{"formula": "Ba3Bi4", "sg": "Cmcm, No. 63", "xc": "r²SCAN+rVV10", "plasma frequency [eV]": 1.13, "rms Fermi velocity [×10⁵ m/s]": 3.15, "resistivity times mean free path [×10⁻¹⁶ Ω m²]": 129, "lowest plasma frequency [eV]": 0.68, "highest plasma frequency [eV]": 1.33, "resistivity times mean free path along best axis [×10⁻¹⁶ Ω m²]": 97.7}
{"formula": "WNi4Pd3", "sg": "I4/mmm, No. 139", "xc": "r2SCAN meta-GGA", "field gradient Vzz (W) [×10²¹ V/m²]": 1.69, "field gradient's asymmetry (W)": 0.00, "field gradient Vzz (Ni) [×10²¹ V/m²]": -2.68, "field gradient's asymmetry (Ni)": 0.84, "quadrupole coupling size (Ni) [MHz]": 10.5, "highest NQR line (Ni) [MHz]": 5.84}
{"formula": "La2Ni2O5", "sg": "C2/c", "xc": "HSE06 hybrid DFT", "calculated least direct gap [eV]": 3.28}
{"formula": "TlPu(AsO4)2", "sg": "C2/m, No. 12", "xc": "HSE06 hybrid DFT", "calculated least direct gap [eV]": 1.94}